formula, space group, case, functional, remark, result
non-crystalline Ga2O3, -, "reaction Ga-O + H2O → Ga-OH + H-O of one molecule with one Ga-O bond, at one 1.93 Å bond picked for a low transition state, with the attacked Ga bonded to 4 O, and the leaving O to 3 Ga at angles of 93° and 137° to the bond, before the molecule comes", r2SCAN+rVV10, a learned potential made the glass, Bader charge of the attacked Ga 1.94 e; Bader charge of the leaving O -1.30 e
Au (gold), No. 225, Fe_Au at the ISF on the (111) plane, PBEsol on r2SCAN geometries, not checked against measurements, "segregation energy (on the site nearest the fault plane, negative if bound) 0.074 eV; segregation energy (on the lowest site near the fault, negative if bound) 0.003 eV"
"clean Si(001)-2×1, with its top layer of Ge", -, "reaction Bi (second layer) + Ge (top layer) → Bi (top layer) + Ge (second layer) (direct exchange between the top two layers; the two bonded atoms swap places directly, with no adatom or vacancy to help), 2.36 nm² cell", HSE06-D3(BJ)//r2SCAN+rVV10, not checked against measurements, reaction energy -1.08 eV
gas-phase dissociative electron attachment e⁻ + GaH2(NHtBu) → GaH2 + NHtBu⁻, -, -, PBE0-D3(BJ)//ωB97X-D3(BJ), not checked against measurements, thermochemical threshold energy at 0 K 2.98 eV
gaseous AsH2(SiMe3)⁺, -, "doublet, cation of: (trimethylsilyl)arsine", ωB97X-D3(BJ), -, zero-point energy 3.457 eV
reaction MoH2Cp2* → MoHCp2* + H* on Si-terminated hexagonal MoSi2(10-11), -, -, RPBE//rev-vdW-DF2, -, activation barrier from the adsorbed reactant 0.30 eV; energy of the transition state relative to the gas-phase reactant 0.33 eV
amorphous InGaZnO4 (a-InGaZnO4), -, "Ga atom (bonded to 4 O; 3.08 Å from the defect) at interstitial H (charge -1; as a hydroxyl; nearest metals Zn at 2.2 Å, Ga at 2.4 Å, Ga at 2.6 Å, In at 2.7 Å and Ga at 3.1 Å)", HSE06 on r2SCAN geometries, "such values missed their lab check; a learned potential made the glass; the structure isn't a minimum in HSE06; metals trap two of the electrons, and in HSE06 such forms are almost never as stable as charge +1; includes a lasting rearrangement of the glass", quadrupole coupling C_Q of ⁷¹Ga -16.0 MHz
CsCl-type NiAl Σ3 (11-1)/(-1-15)[1-10] asymmetric tilt grain boundary, -, -, DFT (PBEsol), not checked against measurements, grain boundary energy 0.573 J/m²